Simulation summary

| crystal | symmetry | case | theory | remark | result |
|---|---|---|---|---|---|
| rhombohedral V2CrMn3 | R-3m, No. 166 | - | PET-OMat-S (machine-learned potential) | - | modulus of rigidity (Hill average) 61.23 GPa; polycrystalline Young's modulus (Hill) 167.6 GPa; second-order elastic constant C11 298.4 GPa; second-order elastic constant C12 173.1 GPa; second-order elastic constant C13 163.5 GPa; second-order elastic constant C33 316.2 GPa |
| monoclinic La2ScAlO6 | C2/m, No. 12 | - | SevenNet-0+D3(BJ) (machine-learned potential) | - | modulus of rigidity (Hill average) 61.18 GPa; polycrystalline Young's modulus (Hill) 163.3 GPa; Hill-averaged Poisson ratio 0.334; longitudinal wave velocity of the polycrystalline aggregate 6.325 km/s; transverse sound velocity v_t of the polycrystalline aggregate 3.156 km/s; Debye temperature from elastic constants 459.8 K |
| SnS2 | R-3m | on the lattice of SnSe2 | r2SCAN+D3(BJ) | - | modulus of rigidity (Hill average) 12.52 GPa; polycrystalline Young's modulus (Hill) 28.34 GPa; second-order elastic constant C11 85.73 GPa; second-order elastic constant C12 18.26 GPa; second-order elastic constant C13 -1.14 GPa |
| tetragonal Sc2MnCuC | P4/mmm, No. 123 | - | DFT (LDA) | not the ground state; doubtful | modulus of rigidity (Hill average) 73.47 GPa; polycrystalline Young's modulus (Hill) 188.8 GPa; second-order elastic constant C11 296.3 GPa; second-order elastic constant C12 35.25 GPa; second-order elastic constant C13 63.04 GPa; second-order elastic constant C33 430.5 GPa |